First-principles data

According to r2SCAN meta-GGA, cadmium sulfide (CdS) (Cm) has a lattice constant a of 7.203 Å, a lattice constant b of 4.159 Å and a lattice constant c of 20.48 Å.

According to r2SCAN meta-GGA, the (110) surface of Rb2Ni3S4 (Fmmm) (5.0 Å film) has a surface energy of 0.8 J/m².

At the HSE06 hybrid DFT level, a (101) film of Mn2Co4Ga2C (about 8 Å thick (on the ordered crystal's own axes), with Rh for the outermost Co) (remark: doubtful) shows a work function of 4.7 eV.

According to GW (G0W0@HSE06), tellurium-site sulfur in Al3AgAs2Te2 (P-4m2) (1 in every 8 substituted) has a calculated widest gap near the Fermi level of 1.623 eV and a calculated gap between filled and empty levels of 1.623 eV.

At the DFT (PBEsol) level, HfTi3Bi2P2 (P3m1) (remark: without LO-TO splitting) shows a top optical phonon of 413 cm⁻¹.

At the WC level, a neutral C interstitial in V5Co (Cmmm) (36-atom cell) shows a density of states within about 0.4 eV of the Fermi level of 1.076 states/eV per atom.

At the HSE06 hybrid DFT level, antimony-site phosphorus in Na2FrSbS4 (I-42m) (1 in every 4 substituted) shows a calculated widest gap near the Fermi level of 3.188 eV and a calculated gap between filled and empty levels of 3.188 eV.

According to r2SCAN meta-GGA, nitrogen-site carbon (next to 1 Mg and 3 Sc) in SnSc6MgN8 (P-42m) (1 in every 16 substituted) has a substitution energy of 4.4 eV.

According to HSE06 hybrid DFT, a neutral vacant gold site (site 1 of 2) in BiIn10Au4 (P-1) (30-atom simulation cell) has a density of states within about 0.4 eV of the Fermi level of 0.345 states/eV per atom.

At the DFT (PBEsol) level, Ti4PdNi3 (Cm) shows an energy of formation of -0.4 eV per atom.

According to EAM (force field), PtNi5Co2Fe8 (C2/m) (far configuration) (remark: doubtful: it relaxed to a cell whose proportions differ from the given one's by over 8%) has an interaction energy of the pair (negative for attraction) of -0.010 eV.

At the r2SCAN+SOC level, the (0 1 0) surface plane of MoW2Ta (Imm2) (6.7 Å slab) (remark: doubtful) shows a density of states within about 0.2 eV of the Fermi level of 0.863 states/eV per atom.

According to r2SCAN+D3(BJ), aluminum-site indium (site 2 of 2) in ordered Ga0.75Al0.25Se (P3m1) (12.5% In-doped) has a calculated widest gap near the Fermi level of 1.389 eV and a calculated gap between filled and empty levels of 1.389 eV.

At the r2SCAN meta-GGA level, the (010) surface of VMo2 (Cmcm) (13.0 Å film) shows a density of states within about 0.2 eV of the Fermi level of 0.681 states/eV per atom.

Experiment gives CaF2 (Fm-3m) a band gap of 12.0 eV (approximate value). According to r2SCANh, calcium fluoride (CaF2) (P-62m) has a calculated widest gap near the Fermi level of 8.920 eV and a calculated gap between filled and empty levels of 8.920 eV.

At the optB88-vdW level, Pd substituting for Rh (site 2 of 4) in Ca3Rh8In (R3m) (1 in 32) shows a density of states within about 0.4 eV of the Fermi level of 1.020 states/eV per atom.

At the PET-OMAD-S+D3(BJ) (machine-learned potential) level, MgKSbCl6 (P312) shows a volume of 27 Å³ per atom.

At the HSE06 hybrid DFT level, an ultrathin sheet of PtSnTiS6 (Cm) (2-layer stack) shows a calculated band gap of 1.7 eV.

When bulk Si (phase not stated) is measured, the smallest direct gap is 3.4 eV (4.2 K, at Γ point). At the HISS level, the (0 0 1) surface plane of silicon (Si) (P21/m) (H-capped slab of thickness 15.7 Å) shows a calculated smallest direct gap of 1.173 eV.

At the r2SCAN meta-GGA level, the (1 0 0) surface plane of Zr2Y3CaN6 (C2/m) (7.1 Å slab) shows a density of states within about 0.2 eV of the Fermi level of 0.166 states/eV per atom.

At the r2SCAN+D3(BJ) level, ordered WS0.5Te1.5 (Pm) shows a lattice constant a of 6.138 Å, a lattice constant b of 3.407 Å, a lattice constant c of 14.21 Å and a β of the conventional cell of 94.06 °.

At the MS1 level, a film with its surfaces parallel to the (101) planes of BiSr2F2 (film thickness ~8 Å, plane indexed on the ordered lattice, Cl replacing the outermost F atoms) shows a density of states within about 0.2 eV of the Fermi level of 0.302 states/eV per atom.

According to r2SCAN+D4+SOC, the (0 0 1) surface plane of ordered Cs0.2Rb0.8Br (Immm) (12.2 Å slab) (remark: doubtful: it includes the strain energy of another functional's geometry) has a surface energy of 0.2 J/m².

According to HSE06 hybrid DFT, germanium-site copper in hexagonal Mn3Ge (P63/mmc) (1 in every 6 substituted) has a density of states within about 0.4 eV of the Fermi level of 0.433 states/eV per atom, a spin polarisation near the Fermi level of -47.19 %, a net spin moment of the cell of 76.51 μB and a largest spin moment on one atom of 4.340 μB.

According to HSE06+D3(BJ), an ultrathin sheet of TaZr2Se6 (R-3) (1 ML) (remark: doubtful: the average over energy may be far from the value at the Fermi level itself, and can even change the other way) has a density of states within about 0.2 eV of the Fermi level of 0.365 states/eV per atom.

At the WC level, Ga3MnLa3Ge2 (P-62m) (remark: not the ground state) shows a net moment of 0.3 μB per atom.

According to r2SCAN+rVV10, a neutral Pd-on-Mn antisite in MnPdO4 (C2/m) (36-atom cell) (remark: not the ground state) has a calculated widest gap near the Fermi level of 1.264 eV and a calculated gap between filled and empty levels of 1.264 eV.

At the r2SCAN meta-GGA level, the (0 0 1) surface plane of Zr6N2O (Pnnm) (14.6 Å slab) shows a mean distance to the nearest neighbour of 2.218 Å, a distance between the film's outermost nuclei of 13.07 Å and a shortest distance between two atoms of 2.069 Å.

According to HSE06 hybrid DFT, bismuth-site silicon in Al2Bi2SrO7 (R32) (1 in every 8 substituted) has a calculated widest gap near the Fermi level of 2.459 eV, a calculated gap between filled and empty levels of 2.459 eV, a net spin moment of the cell of 1 μB and a largest spin moment on one atom of 0.106 μB.

At the r2SCAN meta-GGA level, a neutral vacant germanium site (site 1 of 11) in ordered Sn0.25Ge0.6875Si0.0625 (P3m1) (48-atom simulation cell) shows a density of states within about 0.4 eV of the Fermi level of 0.156 states/eV per atom.

At the HSE06 hybrid DFT level, the (1 0 0) surface plane of AuWTa (P4/nmm) (4.9 Å slab) (remark: doubtful) shows a work function of 4.0 eV.

According to HSE06 hybrid DFT, Rb3CoH6 (Fm-3m) has an energy of formation of -0.2 eV per atom.